Simulation summary

1. InTa3O9 (indium tantalum oxide) [P21/m]: r2SCAN rigidity modulus 61 GPa, Young's modulus E 157 GPa
2. Nd3FeO6 (neodymium iron oxide) [Cmc21], (110)-oriented surface: the study of adsorption in HSE06 (starting from r2SCAN's structures) adsorption energy E_ads of OH calculated with the HSE06 hybrid functional 0.50 eV
3. CuHgF5 [C2/m]: r2SCAN rigidity modulus 21 GPa, Young's modulus E 53 GPa
4. Sr2Ti3Ta4O18 (strontium titanium tantalum oxide) [P21/c]: HSE06 computed Eg^dir 4.68 eV
5. ordered Ge0.5Si0.5O2 [Cmmm]: r2SCAN bulk modulus K 283 GPa
6. intermetallic TcCo2Al4 [R-3m]: r2SCAN maximum on-site magnetic moment 1.06 μ_B, Js 0.00 T, absolute DOS spin polarization at EF 0.00 %, ferromagnetic stabilization energy relative to the lowest competing magnetic order -13 meV per magnetic atom
7. ordered GeTe0.25S0.75 [P-1]: r2SCAN+D4 vacuum level difference across the freestanding monolayer 0.06 eV
8. Th2N2Te [I4/mmm]: the study of doping limits (r2SCAN+rVV10, against HSE06's band edges) n-type Fermi-level limit below EC -1.05 eV, EF − EV at the p-type doping limit 0.20 eV, max(n-type doping limit below CBM, p-type doping limit above VBM) 0.20 eV
9. Ag2GeSe2S [Cmc21]: r2SCAN+rVV10 V/N 23.9 Å^3/atom
10. Sc15W16MoN48 (scandium tungsten molybdenum nitride) [P1]: r2SCANh (remark: the magnetic order is undecided) maximum on-site magnetic moment 1.45 μ_B, Js 0.04 T
11. Li2ReBr6 [C2/m]: r2SCAN+rVV10 bulk modulus K 17 GPa
12. intermetallic ScFeCo2 [Fm-3m]: r2SCAN V/N 13.3 Å^3/atom